compound & space group & system & experiment & theory & remark & result \\
\hline
rhombohedral BiLi$_{3}$Te$_{3}$ & R3c, #161 & - & - & GGA-PBEsol & without LO-TO splitting & highest zone-center phonon frequency 359 cm-1 \\
monoclinic ordered GaTe$_{0.375}$Se$_{0.375}$S$_{0.25}$ & Pm, #6 & - & - & PET-OMAD-S+D3(BJ) (machine-learned potential) & - & formation energy -0.44 eV/atom \\
monoclinic Al$_{5}$Ni$_{2}$CoPt$_{2}$ & C2/m, #12 & -0.8% uniaxial deformation along [010] & - & PET-OMat-S (machine-learned potential) & - & volume 13.1 Å³/atom \\
brookite TiO$_{2}$ & Pbca, #61 & - & band gap = 3.23 eV (brookite) & PBEsol0 & - & computed smallest direct gap 4.536 eV \\